Computed values

Magnesium on the boron site next to silicon on the boron site in h-boron nitride [P6$_{3}$/mmc] (at the measured lattice, charge +1, spin 1/2, about C1 symmetry, nucleus: B with 3 N at 1.44 to 1.45 Å, 1.44 Å from the atom with the most spin) was studied in PBEsol on HSE06 geometries, where its isotropic ¹¹B hyperfine coupling constant equals -9.56 MHz, its dipolar hyperfine coupling T of ¹¹B (A∥ = a$_{iso}$ + 2T) equals 4.02 MHz, its boron-11 quadrupole coupling constant (QCC) equals 3.39 MHz and its Voronoi spin population of the atom equals 0.010 electrons.